Simulation summary

Within r²SCAN, the (101) facet of Th2Tl in I4/mcm (top layer Th, then Tl) is found to have an E_surf of 1.11 J/m2.
The (010) facet of C2H7FeO8P in P21/c (top layer H, then O) was studied in r2SCAN+U+rVV10, where its E_surf equals 0.47 J/m2.
Within DD-RSH-CAM, a V(O) center in YInO3 in P63cm (crystallographic site 6c, frac. coords. [0.31, 0, 0.1]) (remark: further charges may be stable) is found to have a 300 K emission peak width (FWHM) for capture of a VBM hole by the +1 charge state of 0.65 eV.
A H(i) center in monoclinic ZnSiO3 pyroxene (in the growth environment that most promotes this defect) was studied in r2SCAN with HSE06 band edges, where its defect formation energy ΔHD,q (q = +1, EF = EV) equals -2.07 eV and its defect formation energy ΔHD,q (q = -1, EF = EV) equals 6.64 eV.
Within HSE, O vacancy in delafossite CuRhO2 in R-3m is found to have an acceptor ionization energy (0/-) of 1.87 eV and an E_CBM - E(0/-) of 0.38 eV.
A Co(i) center in B-Ta2O5 in C2/c was studied in HSE (remark: further charges may be stable), where its 300 K emission peak width (FWHM) for capture of a VBM hole by the +1 charge state equals 0.68 eV.
Within r²SCAN, a random alloy of Ca0.25Ba0.75F2 in Pnma is found to have an enthalpy of formation of -4.15 eV atom⁻¹.
A V(Sc) center in ScSiTe3 in P-31m was studied in r2SCAN+rVV10 with HSE06 band edges (remark: further charges may be stable), where its E(2-/3-) - E_VBM equals 1.21 eV and its E_CBM - E(2-/3-) equals 0.03 eV.
Within r2SCAN with HSE06 band edges, a Se(S) center in Cu3NbSe2S2 in Cmm2 (in the growth environment that most promotes this defect) is found to have a defect formation enthalpy with the Fermi energy at midgap of 0.03 eV.
Mo on Y's site in YAG (Y3Al5O12) in Ia-3d was studied in DD-RSH-CAM, where its E(3+/2+) - E_VBM equals 1.27 eV, its E_CBM - E(3+/2+) equals 6.87 eV, its E(2+/+) - E_VBM equals 2.75 eV, its E_CBM - E(2+/+) equals 5.40 eV, its E(+/0) - E_VBM equals 5.05 eV and its donor ionization energy (+/0) equals 3.09 eV.
Within r2SCAN with HSE06 band edges, a Si(B) center in Li4CaB10O16(OH)4 in Pnc2 (2b (0.5 0 0.97), allowed μi giving the lowest defect E_form) is found to have a defect formation enthalpy with the Fermi energy at midgap of 1.41 eV.
The (100) facet of CrRh2Se4 in C2/m (top layer half a layer of Cr, then 2 Se) was studied in r²SCAN, where its WF equals 4.03 eV.